r2SCAN+rVV10 predicts that the etch step *Al + *OH + HCl(g) + H2O(g) → *Al-Cl + H2O(g) + H2O(g) (HCl turning OH into H2O, with H2O as the proton's relay) on (0001) surface of AlN with 3/4 of the first-layer aluminum atoms bonded to OH and 1/4 to H<sub>2</sub>O (supercell cross-section 1.00 nm²) (remark: not checked against measurements; the polar slab has an unscreened field; the surface is metastable, as it has a lower form) has a co-adsorption energy of both molecules before reaction (negative if bound) of -1.07 eV. rev-vdW-DF2 predicts that the reaction Rh(C2H4)2(acac)* → Rh(CH3C(O)CHC(CH2)O)(C2H4)2* + H* on Rh(211) precovered with 4.5 Si per nm² (1.78 nm² cell, acac: acetylacetonate) (remark: this method missed its lab check on clean surfaces' barriers) has an activation barrier from the adsorbed reactant of 0.58 eV and an energy of the transition state relative to the gas-phase reactant of -2.34 eV. DFT-HSE06 predicts that a Mg–B defect pair (MgB–BN) in h-boron nitride (P6<sub>3</sub>/mmc) (at the measured lattice, charge 0, spin 1/2, about C1 symmetry, nucleus: N with 3 B at 1.45 Å, 3.09 Å from the atom with the most spin) has an isotropic ¹⁴N hyperfine coupling a of 3.84 MHz, an axial ¹⁴N hyperfine coupling b (A∥ = a + 2b) of 1.12 MHz, a quadrupole coupling eQVzz/h of ¹⁴N of -0.06 MHz, a net spin on the atom (in its Voronoi cell) of 0.021 electrons, a net s spin on the atom (in its PAW sphere) of 0.001 electrons and a net p spin on the atom (in its PAW sphere) of 0.013 electrons. HISS predicts that a single In vacancy near where Al<sub>2</sub>O<sub>3</sub> meets the As-terminated (001) face of In<sub>0.5</sub>Ga<sub>0.5</sub>As (d = 2.3 Å from interface 2 into In<sub>0.5</sub>Ga<sub>0.5</sub>As, bottom As-terminated (001) face of In<sub>0.5</sub>Ga<sub>0.5</sub>As facing Al<sub>2</sub>O<sub>3</sub>, 4-fold As coordination) (remark: one site in one model; the defect moves or rebonds away from this site; the same calculation in HSE06 missed its lab check) has an effective correlation energy U (charge 0) of 0.02 eV.